When MgAgIn [F-43m, no. 216] is calculated with LDA, the formation enthalpy is -0.15 eV per atom.
We ran RPA@r2SCAN on Ba2ZnH6 [P-3m1] and found that its formation enthalpy is -0.43 eV per atom.
Measurements on MgO2 (Pa-3) find a formation enthalpy of -148.9 kcal/mol, or -2.152 eV/atom (298 K). When magnesium peroxide [Cmcm, no. 63] is calculated with PBEsol+D3, the formation enthalpy is -1.64 eV per atom.
When Ca2ZrTiN4 [P4mm] is calculated with r2SCAN+SOC, the formation enthalpy is -1.59 eV per atom.
When Ta2WN3 [Amm2, no. 38] is calculated with SevenNet-0 (machine-learned potential), the formation enthalpy is -0.70 eV per atom.
We ran rev-vdW-DF2 on Mo2P3 [P-6m2, no. 187] and found that its formation enthalpy is -0.58 eV per atom.
We ran LAK on NbRh2Pd [P4/mmm, no. 123] and found that its formation enthalpy is -0.40 eV per atom.
We ran r2SCAN on WP4 [C2/m, no. 12] and found that its formation enthalpy is -0.23 eV per atom.
When PtSiGe [Pmn21] is calculated with PET-OMat-S (machine-learned potential), the formation enthalpy is -0.39 eV per atom.
When Sr2MgAg [R3m, no. 160] is calculated with LDA, the formation enthalpy is -0.11 eV per atom.
We ran PBEsol on Y3ZnNiCuAl3 [P-6, no. 174] and found that its formation enthalpy is -0.53 eV per atom.
We ran HSE06 on HfIrCuIn [F-43m, no. 216] and found that its formation enthalpy is -0.53 eV per atom.
When tin sesquioxide [P2_1/c, no. 14] is calculated with PBEsol, the formation enthalpy is -1.50 eV per atom.
We ran r2SCAN+rVV10 on ZrRu4Al3 [P4/mmm, no. 123] and found that its formation enthalpy is -0.72 eV per atom.
When Zr2SSe3 [C2/m] is calculated with LDA (remark: doubtful: it includes the strain energy of another functional's geometry), the formation enthalpy is -1.48 eV per atom.
We ran r2SCAN on LuNbS4 [P2/c, no. 13] and found that its formation enthalpy is -1.51 eV per atom.